compound, case, functional, remark, isotropic part of the nitrogen-14 hyperfine tensor [MHz], axial part b of the ¹⁴N hyperfine interaction (A∥ = a_iso + 2b) [MHz], ¹⁴N quadrupole coupling constant e²qQ/h [MHz], N↑ − N↓ in the atom's Voronoi cell [electrons]
β-Si3N4, "P_Si–V_N center, charge -3, spin 1/2, on the N site with 3 Si at a mean 1.74 Å, about Cs symmetry, nucleus: N with 3 Si at 1.72 to 1.77 Å, 3.08 Å from the atom with the most spin, mean of 2 alike", DD-PBE0 on HSE06 geometries, its atoms moved far from the named sites, 15.0, 1.74, -2.45, 0.039